* hydroxylated monoclinic HfO2(-111), with 2.3 terminal OH and 2.3 bridging OH per nm², surface Hf atom (bonded to 6 O, and to N of the adsorbate; 1.8 Å below the adsorbate-free surface's top heavy atom; one of 2 alike) beside the adsorbed product of the step O-H* + Sb(NMe2)3 → O-Sb(NMe2)2* + HNMe2, coverage 0.76 per nm²: r²SCAN on r²SCAN+rVV10 geometries (remark: the product may have lower forms; less sure, as electrons probably drifted into a level that the hole pulls down) Bader charge of Hf (with the core hole, counting its charge) 2.78 e